a free-standing (011) film of 8 cation layers cut from polar orthorhombic (Pca21) ZrO2, polar axis c, with 1 × (O replaced by NH) on each face per 38 Å² cell by r2SCAN+rVV10 (remark: not checked against measurements) => total energy of the corresponding bulk phase relative to the bulk m-phase (P21/c) 34.8 meV per cation